CaAg$_2$Te$_2$ (P-3m1, #164) (temperature: 300) was studied in Boltzmann equation in PBEsol, where its average phonon linewidth-to-frequency ratio at room temperature from the Boltzmann transport equation with PBEsol equals 21.13 %.

1T-HfSe2 (P-3m1) (temperature: 300, doping: 20) was studied in scattering in proportion to the density of states in r²SCAN with spin-orbit coupling, where its S (n-type, 10²⁰ cm⁻³, 300 K, τ ∝ 1/DOS) equals -135 μV K⁻¹ and its thermopower at p = 10²⁰ cm⁻³ and T = 300 K with a scattering rate proportional to the density of states equals 66 μV K⁻¹.